A neutral Ru-site vacancy (VRu) (site 2 of 2) in Ti₆Ru₇Al₁₆ (Fm3̄m) (29-atom supercell, referenced to the pure elements) was studied in TM (remark: doubtful: it includes the strain energy of another functional's geometry), where its formation energy equals 2.14 eV.
Within PET-OMAD-S (machine-learned potential), a neutral N interstitial in WRu3Si2 (P4/mmm) (24-atom cell, from the pure elements) is found to have a formation energy of -0.74 eV.
Within PET-OMat-S (machine-learned potential), a neutral Ti-site vacancy (VTi) (11-fold site) in Ti₂Si (P31m) (in the silicon-rich limit, using a cell of 27 atoms) is found to have a formation energy of 2.51 eV.
A neutral Sn vacancy in SnGe2N4 (Fd-3m) (28-atom cell, from the pure elements) was studied in HSE06 hybrid DFT (remark: doubtful: it includes the strain energy of another functional's geometry), where its formation energy equals 7.66 eV.
Within r2SCAN meta-GGA, a neutral Zr interstitial in ZrTi2O6 (C2) (36-atom cell, from the pure elements) (remark: doubtful: it includes the strain energy of another functional's geometry) is found to have a formation energy of 0.94 eV.
Within optB88-vdW, a neutral P-site vacancy (VP) in Ba₃As₂P (P6̄2m) (36-atom supercell, referenced to the pure elements) (remark: doubtful: it includes the strain energy of another functional's geometry) is found to have a formation energy of 2.05 eV.
Within PET-OMat-S (machine-learned potential), a neutral Hf-site vacancy (VHf) in HfPdSi (Pnma) (24-atom supercell, referenced to the pure elements) is found to have a formation energy of 3.32 eV.
A neutral Sn-site vacancy (VSn) (site 1 of 2) in SnGe₃ (C2) (in the tin-rich limit, using a cell of 36 atoms) was studied in mBEEF (remark: doubtful: it includes the strain energy of another functional's geometry), where its formation energy equals 3.05 eV.
A neutral Se-on-S antisite defect (SeS) in AlPSSe₃ (P1) (36-atom supercell, referenced to the pure elements) was studied in DFT (PBEsol), where its formation energy equals 0.34 eV.
A neutral Ge-site vacancy (VGe) (site 8 of 8) in Sn₇SiGe₈ (Cm) (48-atom supercell, referenced to the pure elements) was studied in HSE06 hybrid DFT (remark: doubtful: it includes the strain energy of another functional's geometry), where its formation energy equals 0.63 eV.
Within HSE06 hybrid DFT, a neutral Si-site vacancy (VSi) (site 3 of 7) in Sn₅Si₇ (Pmm2) (in the tin-rich limit, using a cell of 24 atoms) (remark: doubtful: it includes the strain energy of another functional's geometry) is found to have a formation energy of 3.01 eV.
A neutral O-site vacancy (VO) (site 3 of 4) in MgZn₆O₇ (Imm2) (28-atom supercell, referenced to the pure elements) was studied in r2SCAN+D3(BJ)-ATM, where its formation energy equals 4.17 eV.
Within BEEF-vdW, a neutral Pd-site vacancy (VPd) (site 2 of 3) in Pd₃Al (P4/mbm) (in the aluminum-rich limit, using a cell of 32 atoms) (remark: doubtful) is found to have a formation energy of 0.69 eV.
Within MACE-MPA-0 (machine-learned potential), a neutral Ni-site vacancy (VNi) (6-fold site) in LaNi₃Cu (Imma) (30-atom supercell, referenced to the pure elements) is found to have a formation energy of 0.96 eV.
A neutral S vacancy (site 4 of 4) in TaSn3S8 (P2/m) (24-atom cell, from the pure elements) was studied in PET-OMat-S (machine-learned potential) (remark: doubtful: it includes the strain energy of another functional's geometry), where its formation energy equals 1.55 eV.
Within PET-OMat-S (machine-learned potential), a neutral Cu-on-Al antisite (12-fold site) in IrCu2Al4 (Cmmm) (28-atom cell, from the pure elements) is found to have a formation energy of 0.78 eV.